DFT results

At the PET-OMat-S (machine-learned potential) level, orthorhombic CsI₅MgRb₂ [Immm] shows a formation energy of -1.47 eV per atom.
At the r²SCAN level, tetragonal GaNiPd₂ [P4/mmm] shows a formation energy of -0.38 eV per atom.
According to LDA, tetragonal AgSbSn [I4mm] has a formation energy of 0.11 eV per atom.
At the LDA level, CuNiSn4 [R-3m] shows a formation energy of -0.01 eV per atom.
At the r²SCAN level, Ti5VC6 [P-3m1] shows a formation energy of -0.97 eV per atom.
According to vdW-DF-cx, tetragonal Cu₃RuTi₄ [P4mm] (remark: doubtful: it includes the strain energy of another functional's geometry) has a formation energy of -0.15 eV per atom.
According to PBEsol, rhombohedral Fr₄P₂Zn [R-3m] has a formation energy of -0.31 eV per atom.
According to r2SCAN+SOC, TiAu3 [I4/mmm] has a formation energy of -0.34 eV per atom.